{"compound": "TiSn2S3Se3", "space_group": "P3m1", "method": "DFT-LDA", "remark": "doubtful: the gap is so narrow that the bands may be crossed or inverted", "calculated direct gap E_g,dir [eV]": 0.266}
{"compound": "AlAuS2", "space_group": "C2/c, No. 15", "system": "-1.5% isotropic strain within the (001) plane", "method": "GW (G₀W₀@HSE06)", "calculated direct gap E_g,dir [eV]": 2.140}
{"compound": "SrSiO3", "space_group": "Pm-3m", "system": "+3% uniaxial strain along [110], other dimensions held", "method": "r²SCAN", "calculated direct gap E_g,dir [eV]": 3.796}
{"compound": "zircon-type HfSiO4", "system": "+2% isotropic strain within the (110) plane", "method": "r²SCAN0", "calculated direct gap E_g,dir [eV]": 8.756, "strain energy [meV atom⁻¹]": 9.555, "mean in-plane normal stress in the tension-positive convention [GPa]": 7.106}
{"compound": "W4S3Se5", "space_group": "P3m1, No. 156", "system": "-2.4% isotropic strain within the (0001) plane", "method": "M08-SO", "calculated direct gap E_g,dir [eV]": 3.916}
{"compound": "GaIn2N3", "space_group": "P-3m1, No. 164", "system": "-1.5% axial strain in the [0001] direction", "method": "QSGW", "calculated direct gap E_g,dir [eV]": 1.917}
{"compound": "alpha-CF4", "space_group": "C2/c, No. 15", "system": "at p = 1 GPa", "method": "DD-r²SCANH", "calculated direct gap E_g,dir [eV]": 17.34}
{"compound": "Y2ScNa3O6", "space_group": "C2/m", "system": "on the lattice of Y2ScCu3O6", "method": "DD-r²SCANH", "calculated direct gap E_g,dir [eV]": 4.832}